Computed values

Compound & System & Method & Remark & Result \\
\hline
GeS2 (amorphous) & reaction Ge-S + H2O → Ge-OH + H-S of one molecule with one Ge-S bond, initial adsorbate-free structure, one representative bond, r = 2.26 Å, attacked atom Ge (neighbors S ×4), leaving atom S (neighbors Ge ×2, bond angle 82°) & r2SCAN+rVV10 & a learned potential made the glass & attacked-Ge Bader charge 1.39 e; q_Bader(leaving S) -0.71 e \\
amorphous GeO2 & reaction Ge-O + HF → Ge-F + H-O of one molecule with one Ge-O bond, at one 1.77 Å bond picked for a low product, with the attacked Ge bonded to 4 O, and the leaving O to 2 Ge at an angle of 114° to the bond, with the molecule beside it, before it reacts & r2SCAN+rVV10 & a learned potential made the glass & attacked-Ge Bader charge 2.57 e; q_Bader(leaving O) -1.19 e; partial charge (Bader) on the molecule's F -0.74 e; Bader charge on the transferred H atom 0.70 e \\